## Ga in R-3m
PBEsol results
remark: doubtful
mean Fermi velocity: 12.76 10⁵ m/s

## GaNiTa in Cmcm, ε$_{biax}$ = -1% in the (010) plane
EV93 results
calculated band gap: 0.00 eV

## hexagonal close-packed ruthenium metal
LDA results
remark: without LO-TO splitting
top optical phonon: 269 cm-1

## Cd$_2$La$_2$Ge in Cmcm
PBEsol results
volume: 27.2 Å³/atom

## RhZnSi$_2$ in P4/nmm, uniaxially strained by +4.5% along [010]
LDA results
remark: doubtful
energy relative to the unstrained cell: 7.998 meV/atom

## LaKBr$_4$ in P4/mmm
PET-MAD-S 1.6 (machine-learned potential) results
energy of formation: -2.31 eV/atom

## SiSSe in P2$_1$/c, uniaxially strained by -1% along [001]
GLLB-SC results
calculated band gap: 4.88 eV

## Pb$_3$MgTeSe$_3$ in P1, in the unit cell of MgCd$_3$TeSe$_3$
HSE06 results
calculated band gap: 0.41 eV